According to r²SCAN, HCdOF in Pnma, no. 62 has a lowest optical phonon at the zone centre (negative if imaginary) of 43.07 cm⁻¹.